Calculated properties

cubic Laves phase LuAl2 in Fd-3m was studied in GGA-PBEsol, where its average volume per atom equals 18.9 Å³ per atom.
Within GGA-PBE, Sn2GeSiO8 in Cmm2 is found to have an average electron effective mass of 0.22 m₀.
beta-NiMn (+2% biaxial strain in (001), no Poisson relaxation) was studied in MEAM (force field), where its min. optical phonon freq. at Γ (imag. as negative) equals 286.1 cm⁻¹.
Within GGA-PBE, Ca2 O6 Ti1 Zr1 in P4/mmm, No. 123 is found to have a unit cell dimension a of 4.035 Å, a lattice parameter c of 8.002 Å, a ρ of 4.018 g/cc, an average nearest-neighbor distance of 2.126 Å, a smallest first-neighbour distance of titanium of 1.902 Å and a maximum first-shell Ti–neighbour separation r_max of 2.017 Å.
Ba1 Hf2 S6 Sr1 in P-6m2, No. 187 was studied in GGA-PBEsol, where its unit cell dimension a equals 6.714 Å, its lattice parameter c equals 6.072 Å, its ρ equals 5.424 g/cc and its average nearest-neighbor distance equals 2.684 Å.
CdI2-type magnesium iodide (biaxial ε_∥ = +1.2%, (0001) plane) was studied in HSE06@PBE, where its computed bandgap equals 4.34 eV.
Within GGA-PBEsol, Ba2 Nb1 O6 Sc1 in Pmm2, No. 25 (biaxial ε_∥ = +1.2%, (010) plane) is found to have a strain energy per atom of 3.192 meV per atom and a mean in-plane stress σ_∥ (positive = tensile) of 3.147 GPa.
Within LDA, Mo1 Ru1 Se2 Te2 in P2/m, No. 10 is found to have an average volume per atom of 21.2 Å³ per atom.
beta-sodium disulfide (-0.5% [0001] uniaxial strain) was studied in GGA-PBE, where its computed bandgap equals 1.27 eV.
Within r²SCAN, aluminum antimonide (AlSb) is found to have a compression modulus of 56 GPa. As measured, it has a bulk modulus of 59.2 GPa.
Al1 B1 P2 in R3m, No. 160 was studied in GGA-PBEsol, where its average volume per atom equals 15.8 Å³ per atom.
Within GW (G₀W₀@PBE), As1 Ga3 P2 in P3m1, No. 156 is found to have a computed bandgap of 1.79 eV.